Simulation summary

Compound  Space group  Case  Theory  Remark  p-projected spin magnetization within the atom's PAW sphere [electrons]
alpha-Al$_{2}$O$_{3}$  R$\bar{3}$c  Cu$_\text{i}$–Mg$_\text{Al}$, charge -1, spin 1/2, about C3 symmetry, nucleus: O with 3 Al at 1.79 to 1.85 Å and 1 Mg at 2.20 Å, 1.79 Å from the atom with the most spin, mean of 3 alike  HSE06  this charge is never the stable one  0.010